Crystal & System & Theory & Remark & Result \\
\hline
substitutional N on an O site near the amorphous Al2O3/amorphous InGaZn4O7 interface & site with 2 Al and 2 Zn neighbors in amorphous Al2O3, 0.0 Å away from interface 1 & r²SCAN & one site in one model; a lower electronic state wasn't relaxed; includes a wider rearrangement of the stack; not converged with the cell's size; the same calculation in HSE06 missed its lab check & U_eff (q = +2) 0.92 eV \\
extra O atom at an interstitial site near the amorphous La2O3/amorphous SiO2 interface & a-La2O3 side, 3.3 Å from interface 1, nearest neighbors 3 La and 1 O (q = 0), 4 La (q = -2) & HSE & one site in one model; the defect moves or rebonds away from this site; not converged with the cell's size; this method missed its lab check & U_eff (q = -1) -1.12 eV \\
an Al vacancy near the interface of Si3N4 on the polar faces of Al0.25Ga0.75N & 1.4 Å into the Al0.25Ga0.75N from interface 2, the N face, (000-1), of Al0.25Ga0.75N against Si3N4, at a site bonded to 4 N & HSE & one site in one model; includes a wider rearrangement of the stack; this method missed its lab check & U_eff (q = +2) -0.12 eV \\
O vacancy near the interface of HfO2/SiO2 on the Si(110) substrate & interface 2, first SiO2/HfO2 contact, site 0.3 Å inside a-SiO2, coordinated by 1 Hf + 1 Si & TASK & one site in one model; includes a wider rearrangement of the stack; not converged with the cell's size; the same calculation in HSE06 missed its lab check & U_eff (q = +1) -2.04 eV \\
vacant As site close to the coherent, pseudomorphic In0.5Ga0.5As/InP(001) interface & d_int = 0.8 Å in In0.5Ga0.5As (interface #1), 1NN shell: 1 Ga, 3 In & HSE & one site in one model; not converged with the cell's size; this method missed its lab check & U_eff (q = -1) 0.53 eV; U_eff (q = -2) 0.14 eV \\
interstitial H near the Al2O3/GaAs(001) interface, the GaAs being As-terminated & in GaAs at a distance of 1.0 Å from its lower As-terminated (001) interface with Al2O3 (no. 2), 1-fold As-coordinated at q = +1, 1-fold at q = -1 & TASK & one site in one model; the same calculation in HSE06 missed its lab check & U_eff (q = 0) -0.72 eV \\
Zn on Al's site near the interface of amorphous Al2O3 on amorphous InGa3Zn2O8 & 2.0 Å into the amorphous Al2O3 from interface 2, at a site bonded to 4 O & HISS & one site in one model; involves a charge at which the stack's own anions bond to each other; not converged with the cell's size; the same calculation in HSE06 missed its lab check & U_eff (q = 0) -0.15 eV \\
interstitial Si near the interface of Si4O5N2 on Si(001) & 1.6 Å into the Si from interface 1, bonded to 5 Si at charge +2, bonded to 4 Si at charge -1 & r²SCAN & one site in one model; the defect moves or rebonds away from this site; its depth differs with its charge; the same calculation in HSE06 missed its lab check & U_eff (q = +1) 0.31 eV \\
interstitial H near the interface of Al2O3 on Si(001) & 0.2 Å into the amorphous Al2O3 from interface 1, the upper (001) face of Si against Al2O3, bonded to 1 O at charge +1, bonded to 1 Si at charge -1 & HSE & one site in one model; includes a wider rearrangement of the stack; its rebonding leaves an atom further out short of a bond; not converged with the cell's size; its depth differs with its charge; this method missed its lab check & U_eff (q = 0) -0.62 eV \\
As on Ga's site near the interface of Al2O3 on As-terminated In0.5Ga0.5As(001) & 5.4 Å into the In0.5Ga0.5As from interface 2, the lower As-terminated (001) face of In0.5Ga0.5As against Al2O3, at a site bonded to 4 As & HSE & one site in one model; not converged with the cell's size; this method missed its lab check & U_eff (q = -1) -0.45 eV \\
interstitial O near the SiO2/GaN interfaces on both polar faces & 6.2 Å into the amorphous SiO2 from interface 1, the Ga face, (0001), of GaN against SiO2, bonded to 1 O + 1 Si at charge +1, bonded to 1 Ga + 1 Si at charge -2 & HISS & one site in one model; its depth differs with its charge; the same calculation in HSE06 missed its lab check & U_eff (q = 0) 1.39 eV; U_eff (q = -1) 1.32 eV \\
C on Si's site near the interface of nitrided SiO2 on the polar faces of 4H-SiC & 3.2 Å into the 4H-SiC from interface 1, the Si face, (0001), of 4H-SiC against nitrided SiO2, at a site bonded to 4 C & r²SCAN & one site in one model; the same calculation in HSE06 missed its lab check & U_eff (q = 0) 1.80 eV \\
vacant As site close to the coherent, pseudomorphic In0.5Ga0.5P/GaAs(001) interface & 2.1 Å into the GaAs from interface 1, site bonded to 4 Ga & r²SCAN & one site in one model; the defect moves or rebonds away from this site; includes a wider rearrangement of the stack; not converged with the cell's size; the same calculation in HSE06 missed its lab check & U_eff (q = -2) -0.30 eV \\
Zn on Si's site near the interface of amorphous SiO2 on amorphous InGaZnO4 (model 2) & 5.7 Å into the amorphous SiO2 from interface 2, at a site bonded to 4 O & HISS & one site in one model; involves a charge at which the stack's own anions bond to each other; not converged with the cell's size; the same calculation in HSE06 missed its lab check & U_eff (q = -1) -0.22 eV \\
substitutional Zn on an Hf site near the amorphous HfO2/amorphous In3GaZn2O8 interface & z = 0.9 Å into a-HfO2 (z = 0 at interface 2), bonding neighbors: 8 O & r²SCAN & one site in one model; includes a wider rearrangement of the stack; involves a charge at which the stack's own anions bond to each other; the same calculation in HSE06 missed its lab check & U_eff (q = 0) 0.70 eV; U_eff (q = -1) -0.23 eV \\
an O vacancy near the interface of orthorhombic Hf0.5Zr0.5O2(100) on amorphous Al2O3 & 5.8 Å into the orthorhombic Hf0.5Zr0.5O2 from interface 2, at a site bonded to 2 Hf + 1 Zr & TASK & one site in one model; the same calculation in HSE06 missed its lab check & U_eff (q = +1) 0.45 eV \\
H interstitial (H_i) near the interface, o-HfO2(100) on a-SiO2 & on the a-SiO2 side, 0.7 Å from interface 1, bonds: 1 O at charge +1, 1 Si at charge -1 & TASK & one site in one model; the same calculation in HSE06 missed its lab check & U_eff (q = 0) -6.66 eV \\
extra O atom at an interstitial site near the amorphous HfO2/amorphous InGa3Zn2O8 interface & in a-HfO2 2.5 Å from interface 1, nearest neighbours 2 Hf + 1 O when q = +2, 3 Hf + 1 Zn when q = -2 & TASK & one site in one model; the defect moves or rebonds away from this site; its depth differs with its charge; the same calculation in HSE06 missed its lab check & U_eff (q = +1) -0.33 eV \\
interstitial oxygen in amorphous indium zinc oxide (In:Zn = 1:3) & site whose q = 0 relaxed structure is a peroxide, cation distances 1.98 Å (Zn) and 2.00 Å (Zn) for one O, 1.99 Å (Zn) and 2.14 Å (In) for the other & DD-PBE0 & a learned potential made the glass; not checked against measurements, and a related check on crystals missed; a single hole may be bound too weakly; one site in one model; includes a lasting rearrangement of the glass & correlation energy U including structural relaxation -1.07 eV \\
an In vacancy near the interface of Al2O3 on In-terminated InP(001) & 1.2 Å into the InP from interface 1, the upper cation-terminated (001) face of InP against Al2O3, at a site bonded to 2 O + 2 P & TASK & one site in one model; the defect moves or rebonds away from this site; includes a wider rearrangement of the stack; not converged with the cell's size; the same calculation in HSE06 missed its lab check & U_eff (q = 0) -0.56 eV \\
interstitial O near the interface of SiO2 on Si(110) & 4.8 Å into the amorphous SiO2 from interface 1, bonded to 2 Si at charge 0, bonded to 2 Si at charge -2 & r²SCAN & one site in one model; the defect moves or rebonds away from this site; not converged with the cell's size; its depth differs with its charge; the same calculation in HSE06 missed its lab check & U_eff (q = -1) -1.25 eV \\
interstitial H near the interface of HfO2/SiO2 on Si0.75Ge0.25(001) strained to Si & 1.4 Å into the amorphous SiO2 from interface 1, the upper (001) face of Si0.75Ge0.25 against SiO2, bonded to 2 Si at charge +1, bonded to 1 Si at charge -1 & HSE & one site in one model; its rebonding leaves an atom further out short of a bond; its depth differs with its charge; this method missed its lab check & U_eff (q = 0) 0.33 eV \\
N_O in a-InGaZnO4 (cooling rate 270 K/ps) & mean of the values at the individual sites & HISS & a learned potential made the glass; not checked against measurements, and a related check on crystals missed; a single hole may be bound too weakly & correlation energy U including structural relaxation 0.11 eV \\
an interstitial O2 molecule in amorphous In-Ga-Zn oxide (In:Ga:Zn = 1:4:1) & at a site beside a void where it rests at charge 0 as a triplet O2 molecule, with O bonded to no metal, and O bonded to In at 2.50 Å & HISS & a learned potential made the glass; not checked against measurements, and a related check on crystals missed; one site in one model & correlation energy U including structural relaxation 0.10 eV \\